Si(111), with one H on each top Si atom, then modified (H replaced by Br: 7.8 per nm²), recoil ejection of SiBr from the surface, kick along the outward normal to the group SiBr as a whole, which has 3 Si-Si bonds to the surface and whose Si lies 2.23 Å below the highest atom, 1.15 nm² cell at 0 K, one trajectory after a recoil of 16.16 eV / r²SCAN molecular dynamics / vertical displacement of SiBr at 9.69 fs: 0.52 Å / vertical displacement of SiBr at 19.92 fs: 1.03 Å / vertical displacement of SiBr at 30.5 fs: 1.53 Å / vertical displacement of SiBr at 41.6 fs: 2.01 Å / vertical displacement of SiBr at 55.24 fs: 2.56 Å / vertical displacement of SiBr at 67.69 fs: 3.04 Å
the reaction cyclo[CCH(O)CH2CH2CCHCHCH2]* → cyclo[CCH(O)CH2CH2CCHCHCH]* + H* on Rh(100) / harmonic transition-state theory on RPBE//rev-vdW-DF2 / lg(k_fwd/s⁻¹) at 200 °C: 8.2 / lg(k_fwd/s⁻¹) at 300 °C: 9.2 / lg(k_fwd/s⁻¹) at 400 °C: 9.8 / lg(k_rev/s⁻¹) at 300 °C, site-normalised, unit coverages: 5.7
F interstitial near the amorphous Al₂O₃/amorphous InGaZn₄O₇ interface, 5.3 Å into the amorphous Al2O3 from interface 1, bonded to 2 Al at charge +1, bonded to 1 Al at charge -1 / TASK (remark: one site in one model; shallow levels aren't counted; its depth differs with its charge) / stable charge state q for any EF in the a-InGaZn₄O₇ gap: -1 e
vacuum-separated HfO₂ (112) slab containing 8 cation planes and constructed from the tetragonal structure (space group P42/nmc), indexed on a 3.6 × 3.6 × 5.2 Å cell, with 2 H2O taken up on each face per 36 Å² cell / one-shot HSE06 on r²SCAN+rVV10 orbitals and geometries (remark: the same calculation in r2SCAN+rVV10 missed its lab check; the bare film is only metastable; it may have no barrier to the lower form; only metastable) / ΔE per adsorbed H₂O with respect to the clean film (negative when adsorption is favored): -1.857 eV